First-principles data

Q: What does r2SCAN meta-GGA give for Cu3Au-type Au₃Pd?
A: The wavelength (dip in reflectance) is 510 nm and the reflectance (dip in reflectance) is 48 %.

Q: What does r2SCAN meta-GGA give for In₂Ag₂ScYLi₂ (P4̄m2)?
A: The wavelength (dip in reflectance) is 510 nm and the reflectance (dip in reflectance) is 43 %.

Task: estimate the r2SCAN meta-GGA result for manganese ruthenium arsenide (MnRu₂As) (Fm3̄m).
Answer: wavelength (dip in reflectance) 630 nm and reflectance (dip in reflectance) 47 %

Q: What does r2SCAN meta-GGA give for intermetallic Er₅Pt₂Bi (I4/mcm)?
A: The wavelength (dip in reflectance) is 490 nm and the reflectance (dip in reflectance) is 37 %.

Q: What does r2SCAN meta-GGA give for Zr4PdAl (I422)?
A: The wavelength (dip in reflectance) is 490 nm and the reflectance (dip in reflectance) is 53 %.

Q: What does r2SCAN meta-GGA give for intermetallic Mg₃Ag₄Al (R3̄m)?
A: The wavelength (dip in reflectance) is 700 nm and the reflectance (dip in reflectance) is 53 %.

Q: What does r2SCAN meta-GGA give for La2Rh (Cmcm)?
A: The wavelength (dip in reflectance) is 400 nm and the reflectance (dip in reflectance) is 48 %.

Task: estimate the r2SCAN meta-GGA result for intermetallic NbIn₂ (P4/mmm).
Answer: wavelength (dip in reflectance) 720 nm and reflectance (dip in reflectance) 45 %

Task: estimate the r2SCAN+rVV10 result for Zr₂Te₂Se (P3̄m1).
Answer: wavelength (dip in reflectance) 470 nm and reflectance (dip in reflectance) 40 %

Q: What does r2SCAN meta-GGA give for intermetallic Y₄Mg₃Co (P4/mmm)?
A: The wavelength (dip in reflectance) is 550 nm and the reflectance (dip in reflectance) is 48 %.

Task: estimate the r2SCAN meta-GGA result for YAu3 (Pm-3n).
Answer: wavelength (dip in reflectance) 510 nm and reflectance (dip in reflectance) 51 %

Task: estimate the r2SCAN meta-GGA result for intermetallic TaNi₂Pt (Cmcm).
Answer: wavelength (dip in reflectance) 580 nm and reflectance (dip in reflectance) 57 %

Task: estimate the r2SCAN+rVV10 result for PdN₂Se (Cmcm).
Answer: wavelength (dip in reflectance) 520 nm and reflectance (dip in reflectance) 18 %

Q: What does r2SCAN+rVV10 give for intermetallic La₆FeBi₂ (Fm3̄m)?
A: The wavelength (dip in reflectance) is 690 nm and the reflectance (dip in reflectance) is 44 %.

Q: What does r2SCAN meta-GGA give for intermetallic Zr₄IrCu₃ (R3̄m)?
A: The wavelength (dip in reflectance) is 400 nm and the reflectance (dip in reflectance) is 35 %.

Q: What does r2SCAN meta-GGA give for rubidium lead fluoride (RbPb₂F₇) (Cmmm)?
A: The wavelength (dip in reflectance) is 520 nm and the reflectance (dip in reflectance) is 2 %.